Calculated properties

crystal; system; method; remark; energy of reaction (final minus initial state) [eV]
oxygen vacancy (V_O) close to the interface between amorphous Y2O3 and amorphous SiO2; 1.3 Å into the amorphous Y2O3 from interface 1, total charge 0, reaction: among the atoms of the O vacancy + H2, a step that breaks Y-O, Y-H, Y-O and Y-H and forms Y-H, Y-O, Y-H and Y-H; HSE06; "one path at one site in one model; an end point may not be fully relaxed; the path dips below its end; not checked against measurements"; 0.12